DFT results

crystal; system; functional; remark; result
aluminum with 3 N(CH3)2 ligands on the Al/Ni-terminated NiAl(110) surface; -; optB88-vdW//rev-vdW-DF2; the same calculation in rev-vdW-DF2 missed its lab check on binding energies; "ΔG_ads (harmonic approximation, 200 °C, 10 Pa) -1.16 eV; ΔG_ads (harmonic approximation, 300 °C, 10 Pa) -0.85 eV; ΔG_ads (harmonic approximation, 400 °C, 10 Pa) -0.55 eV"
amorphous Al2O3 surface with OH at an areal density of 7.2 nm⁻²; "C atom (bonded to 3 H and N; C-N 1.48 Å; one of 7 alike) of intact adsorbed Mo(NMe2)4, coverage 0.90 per nm²"; r²SCAN ΔSCF on r²SCAN+rVV10 geometries; "its lab check passed, but had no case like this; one small patch, and a learned potential made the glass; the surface is metastable, as it has a lower form; at best metastable, as a reacted form is lower"; C 1s core-electron binding energy (CEBE) from the adsorbate-free substrate's vacuum level on a scale anchored to one measured line 290.71 eV